Simulation summary

Compound & Symmetry & Case & Theory & Result \\
\hline
NaPd₂Al & Fm3̄m, no. 225 & - & DFT (r2SCAN) & theoretical density 7.19 g/cm3; energy relative to the most stable decomposition products 169 meV atom⁻¹; crystal binding energy relative to isolated atoms 3.67 eV per atom; DOS at EF 0.42 per eV per atom \\
Zr₄NiSi₄ & C2/m, no. 12 & - & DFT (r2SCAN) & theoretical density 5.91 g/cm3; energy relative to the most stable decomposition products 0 meV atom⁻¹; crystal binding energy relative to isolated atoms 6.09 eV per atom; DOS at EF 0.38 per eV per atom \\
BiGa₃O₆ & Pnma, no. 62 & - & r2SCAN+rVV10 & theoretical density 7.78 g/cm3; energy relative to the most stable decomposition products 55 meV atom⁻¹; crystal binding energy relative to isolated atoms 4.78 eV per atom \\
Fe₁₁CuAl₂₂ & P4mm, no. 99 & - & DFT (r2SCAN) & theoretical density 4.91 g/cm3; energy relative to the most stable decomposition products 21 meV atom⁻¹; crystal binding energy relative to isolated atoms 4.18 eV per atom; DOS at EF 0.10 per eV per atom \\
NbIrCu & Pnma & - & DFT (r2SCAN) & theoretical density 12.97 g/cm3; energy relative to the most stable decomposition products 79 meV atom⁻¹; crystal binding energy relative to isolated atoms 6.13 eV per atom; DOS at EF 0.24 per eV per atom \\
Ba₃GaTiN₄ & P1̄, no. 2 & - & DFT (r2SCAN) & theoretical density 5.79 g/cm3; energy relative to the most stable decomposition products 104 meV atom⁻¹; crystal binding energy relative to isolated atoms 4.62 eV per atom \\
NiMo₂O₆ & Pbcn, no. 60 & - & r2SCAN+U & theoretical density 5.86 g/cm3; energy relative to the most stable decomposition products 28 meV atom⁻¹ \\
IrZnGa & C2/c, no. 15 & - & r2SCAN+rVV10 & theoretical density 13.13 g/cm3; energy relative to the most stable decomposition products 5 meV atom⁻¹; crystal binding energy relative to isolated atoms 4.50 eV per atom; DOS at EF 0.10 per eV per atom \\
In2Ta2O5 & P21/c & no spin & DFT (r2SCAN) & theoretical density 7.49 g/cm3; crystal binding energy relative to isolated atoms 6.17 eV per atom; DOS at EF 0.199 per eV per atom \\
Sc₃B₄ & Immm, no. 71 & - & DFT (r2SCAN) & theoretical density 3.53 g/cm3; crystal binding energy relative to isolated atoms 5.97 eV per atom; DOS at EF 0.41 per eV per atom \\
NiScSe & P2/m, no. 10 & - & r2SCAN+rVV10 & theoretical density 5.67 g/cm3; energy relative to the most stable decomposition products 86 meV atom⁻¹; crystal binding energy relative to isolated atoms 5.15 eV per atom; DOS at EF 0.60 per eV per atom \\
CuTi₂O₅ & C2/c, no. 15 & - & r2SCAN+U & theoretical density 4.68 g/cm3; energy relative to the most stable decomposition products 57 meV atom⁻¹ \\
Mo₂O₅ (molybdenum pentoxide) & P1̄, no. 2 & - & r2SCAN+U & theoretical density 4.17 g/cm3 \\
Ca3CTe & P4/mbm & - & DFT (r2SCAN) & theoretical density 3.43 g/cm3; energy relative to the most stable decomposition products 163 meV atom⁻¹; crystal binding energy relative to isolated atoms 3.93 eV per atom; DOS at EF 0.10 per eV per atom \\
GaSiBO₅ & P1, no. 1 & - & DFT (r2SCAN) & theoretical density 3.74 g/cm3; energy relative to the most stable decomposition products 54 meV atom⁻¹; crystal binding energy relative to isolated atoms 6.03 eV per atom \\
SiCO₄ & I4̄m2, no. 119 & - & r2SCAN+rVV10 & theoretical density 2.42 g/cm3; energy relative to the most stable decomposition products 208 meV atom⁻¹; crystal binding energy relative to isolated atoms 6.00 eV per atom \\
K₃MoO₅ & I4/m, no. 87 & - & r2SCAN+rVV10 & theoretical density 2.86 g/cm3; energy relative to the most stable decomposition products 21 meV atom⁻¹; crystal binding energy relative to isolated atoms 4.60 eV per atom \\
Cr₃O₅ & P1̄, no. 2 & - & r2SCAN+U & theoretical density 4.60 g/cm3; energy relative to the most stable decomposition products 88 meV atom⁻¹ \\
anti-K2NiF4-type Ca₄Sb₂O & - & - & r2SCAN+rVV10 & theoretical density 3.95 g/cm3; energy relative to the most stable decomposition products -74 meV atom⁻¹; crystal binding energy relative to isolated atoms 4.35 eV per atom \\
Heusler Ru₂MnSn & - & - & DFT (r2SCAN) & theoretical density 10.44 g/cm3; energy relative to the most stable decomposition products -90 meV atom⁻¹; crystal binding energy relative to isolated atoms 4.99 eV per atom; DOS at EF 0.61 per eV per atom \\
SnWO₃ & P1, no. 1 & - & r2SCAN+rVV10 & theoretical density 7.91 g/cm3; energy relative to the most stable decomposition products 41 meV atom⁻¹; crystal binding energy relative to isolated atoms 5.95 eV per atom \\
V₄Si & P4₂/m, no. 84 & - & DFT (r2SCAN) & theoretical density 5.98 g/cm3; energy relative to the most stable decomposition products 3 meV atom⁻¹; crystal binding energy relative to isolated atoms 5.09 eV per atom; DOS at EF 1.32 per eV per atom \\
Mg2CrO4 & Fd-3m & - & DFT (r2SCAN) & theoretical density 3.84 g/cm3; energy relative to the most stable decomposition products 74 meV atom⁻¹; crystal binding energy relative to isolated atoms 5.20 eV per atom \\
Sr₃NiZn₂Sb₄ & R3̄m, no. 166 & - & DFT (r2SCAN) & theoretical density 5.66 g/cm3; energy relative to the most stable decomposition products 274 meV atom⁻¹; crystal binding energy relative to isolated atoms 2.87 eV per atom; DOS at EF 0.44 per eV per atom \\
Ta₂VO₇ & P2₁/c, no. 14 & - & r2SCAN+U+rVV10 & theoretical density 6.73 g/cm3; energy relative to the most stable decomposition products 21 meV atom⁻¹ \\
SrFeSi₂O₆ & C222₁, no. 20 & - & r2SCAN+U & theoretical density 3.50 g/cm3; energy relative to the most stable decomposition products 24 meV atom⁻¹ \\
GeMoSe5 & P-1 & - & r2SCAN+rVV10 & theoretical density 5.04 g/cm3; energy relative to the most stable decomposition products 21 meV atom⁻¹; crystal binding energy relative to isolated atoms 3.80 eV per atom \\
Na₉Fe₄Mo₅O₂₄(PO₄) & R3m, no. 160 & - & r2SCAN+U & theoretical density 3.77 g/cm3; energy relative to the most stable decomposition products 28 meV atom⁻¹ \\
Er(OH)Se & Pnma, no. 62 & - & r2SCAN+rVV10 & theoretical density 7.58 g/cm3; energy relative to the most stable decomposition products 0 meV atom⁻¹ \\
HfTi₁₀MnB₂₄ & Cmmm, no. 65 & - & DFT (r2SCAN) & theoretical density 5.19 g/cm3; energy relative to the most stable decomposition products 21 meV atom⁻¹; crystal binding energy relative to isolated atoms 6.72 eV per atom; DOS at EF 0.09 per eV per atom \\
Ti₅NiSb₂ & I4/mcm, no. 140 & - & DFT-PBEsol & theoretical density 6.74 g/cm3; energy relative to the most stable decomposition products 10 meV atom⁻¹; DOS at EF 1.46 per eV per atom \\
Li₁₂MnO₇ & R3̄m, no. 166 & - & r2SCAN+U & theoretical density 2.52 g/cm3; energy relative to the most stable decomposition products 3 meV atom⁻¹ \\